DFT results

Formula	Space group	Theory	Formation enthalpy [eV/atom]
ZnAlO(PO4)	C2/m	r²SCAN	-2.54